DFT results

crystal	space group	functional	mass per unit volume [g/cm3]	E_hull (compound itself excluded from the hull) [meV per atom]	cohesive energy per atom [eV per atom]
AlCa3Sb4Sc	Pnnm	DFT-r2SCAN	4.33	66	3.65
SSeZn2	I-42d	r2SCAN+rVV10	4.82	5	3.18